Simulation summary

[Pt(C3H4N2)(OH)4(H2O)] in aqueous solution (octahedral, singlet, ligand bound by 1 ring N, protonated at ring N; ligand, in any protonation state: pyrazole) was studied in B3LYP-D4/C-PCM with no outer waters, where its Pt–N(ring) bond length equals 2.045 Å, its shortest Pt–OH bond length equals 1.964 Å, its longest Pt–OH bond length equals 2.021 Å and its Pt–OH₂ distance equals 2.113 Å.